Calculated properties

Compound	Symmetry	System	Theory	Remark	Result
CaMg2Al6C6	P-31m, no. 162	-	r2SCAN meta-GGA	-	orientation-averaged phonon thermal conductivity at 300 K 13.44 W/mK; lattice thermal conductivity κ_⊥ (normal to c) at 300 K 15.48 W/mK; lattice thermal conductivity κ_L along c at 300 K 9.375 W/mK; mean κ_lat of the monoisotopic crystal at T = 300 K 13.65 W/mK
Ca3HgF8	Pm-3m, no. 221	-	GGA-PBEsol	doubtful: two programs disagree under PBEsol	orientation-averaged phonon thermal conductivity at 300 K 3.346 W/mK; mean κ_lat of the monoisotopic crystal at T = 300 K 3.353 W/mK
NaCaHgSb	F-43m, no. 216	-	r2SCAN meta-GGA	-	orientation-averaged phonon thermal conductivity at 300 K 0.810 W/mK; mean κ_lat of the monoisotopic crystal at T = 300 K 0.812 W/mK
GeSi7	P-4m2	+1.5% biaxial strain in the (001) plane	PET-OMat-S (machine-learned potential)	-	orientation-averaged phonon thermal conductivity at 300 K 58.38 W/mK; lattice thermal conductivity κ_⊥ (normal to c) at 300 K 69.15 W/mK; lattice thermal conductivity κ_L along c at 300 K 36.85 W/mK; mean κ_lat of the monoisotopic crystal at T = 300 K 64.03 W/mK